DFT results

crystal	symmetry	system	theory	remark	result
orthorhombic Ba₆Au₃Sb₂As	Immm	-	PBE0-1/3	-	bulk modulus K 35 GPa
orthorhombic Sc₂Te₃	Immm	(010) facet, t_film = 17.3 Å	DFT (PBEsol)	-	surface energy σ 0.34 J m-2
CsCl-type RhIn	Pm-3m	Ge substituting for In, 1 in 16	r2SCAN+rVV10	-	N(E) within ~0.4 eV of E_F 0.522 states/eV per atom
trigonal Ag₅Pb₂O₆	P3̄1m	Cl replacing O, substituted fraction x = 1/12	DFT (PBEsol)	doubtful: two programs disagree under PBEsol	ΔE_sub 0.83 eV
hexagonal ScCo₆Ge₄Si₂	P6/mmm	(101̄1) facet, t_film = 3.7 Å	DFT (PBEsol)	-	WF 4.68 eV
tetragonal Co₂PtNi₂Al₅	P4/mmm	(110) facet, t_film = 6.0 Å	DFT (PBEsol)	-	surface energy σ 2.01 J m-2
Cs2KRbTeSe5	Cm	-	HSE06 hybrid DFT	-	average nearest-neighbor distance for tellurium atoms 2.539 Å; average nearest-neighbor distance for selenium atoms 2.436 Å
monoclinic Sr₃La₃Si₄	C2	neutral antisite Sr on the La sublattice (site 1 of 2), 30-atom host supercell	HSE06 hybrid DFT	-	N(E) within ~0.4 eV of E_F 0.511 states/eV per atom
stannite Cu₂ZnSnS₄	-	Ti replacing Cu, substituted fraction x = 1/8	r2SCAN+D3(BJ)-ATM	doubtful: the moment doesn't fit the electron count, so bands are partly filled on this k-mesh	total spin magnetic moment of the cell 1.638 μ_B; largest on-site spin moment 1.239 μ_B
breyite (CaSiO₃)	P1̄	H replacing O (site 1 of 9), substituted fraction x = 1/36	DFT (PBEsol)	-	ΔE_sub 7.14 eV
Sc4Pt2AuAg	R-3m	(11-20) surface, 4.7 Å film	DFT (PBEsol)	-	WF 3.56 eV
rhombohedral Sc₄RuInGa₂	R3̄m	-	r2SCAN meta-GGA	-	N(E) within ~0.4 eV of E_F 0.405 states/eV per atom
monoclinic ordered Ge₀.₈Si₀.₂	C2/m	(100) facet, 5.7 Å film with H-terminated surfaces	vdW-DF	-	ionization potential 5.13 eV
monoclinic LuH₂O₂Cl	P2₁/m	neutral vacancy on the Lu sublattice, 24-atom supercell, referenced to the pure elements	r2SCAN meta-GGA	-	energy of formation 14.40 eV
tetragonal La₂Pd₃AlSi₄	P4̄m2	-	r2SCAN meta-GGA	-	a-axis lattice constant 4.228 Å; lattice parameter c 10.34 Å
cubic HfRuFeGa	F4̄3m	(110) facet, t_film = 8.6 Å	SOGGA	doubtful: it includes the strain energy of another functional's geometry	surface energy σ 2.38 J m-2